Calculated properties

BaPtF$_{4}$ (barium platinum fluoride) (I4/mcm, tetragonal)
functional: r2SCAN
magnetic moment per atom: 0.00 Bohr magnetons per atom

intermetallic ScMn$_{3}$FeIr$_{5}$ (I4$_{1}$md, tetragonal)
functional: r2SCAN
calculated density: 14.36 g/cm³
formation energy with respect to competing phases: 90 meV atom⁻¹
atomisation energy per atom: 5.86 eV per atom
density of states at the Fermi energy: 0.62 per eV per atom

LiPdHg2Bi2 (F222, #22)
functional: PBE
formation enthalpy: -0.22 eV per atom

Cs$_{2}$ZrF$_{6}$ (cesium zirconium fluoride) (P$\bar{3}$m1, trigonal)
functional: r2SCAN
ε$_{p}$ of occupied Cs states: -3.81 eV